At the DFT (r2SCAN) level, BaMoO3(SeO3) (space group P21/c) shows a distance to the convex hull of 0.0 meV/atom, a cohesive energy of 5.12 eV per atom and a ρ_calc of 5.06 g/cm3. At the DFT (r2SCAN) level, SrFeGe₂ (space group P2₁/m, monoclinic) shows a G of 28.9 GPa, an elastic modulus of 75.1 GPa, a Poisson's coefficient ν of 0.30, a ρ_calc of 5.71 g/cm3, a modulus of hydrostatic compression of 61.6 GPa and a universal anisotropy of 1.3. At the r2SCAN+rVV10 level, C₁₈H₁₈Br₂N₂ (space group P2₁/c, monoclinic) shows an electron effective mass of 2.40 mₑ. According to DFT (r2SCAN), BaSr3Au3 (space group Cmcm) has a CIELAB lightness of 82, a CIE 1976 a* coordinate of 2, a b* of -2 and a C*ab of 3.